DFT results

When Co2CuAg4Al (P4mm) is calculated with EAM (force field) (remark: doubtful: the cell and its end members may not have kept one structure), the E_mix (ref. Co2Cu5Al and Co2Ag5Al, both Pmm2) is 25.23 meV per atom.